Experimentally, Ca3AlN3 (P21/c) has a density of 2.993 g/cm³ (monoclinic, single crystal, calculated from X-ray cell). DFT-r2SCAN predicts that Ca3AlN3 (space group P21/c, #14) has a mass per unit volume of 3.09 g/cm^3, an energy relative to competing phases of -8 meV per atom and an E_coh of 4.67 eV per atom.